Simulation summary

Formula	Symmetry	Functional	Remark	Mixing energy relative to BaAg2As2 and SrAg2As2 in the I4/mmm structure [meV atom⁻¹]
Ag4 As4 Ba1 Sr1	I4_1/amd	RPBE+D3	doubtful: it includes the strain energy of another functional's geometry	4.694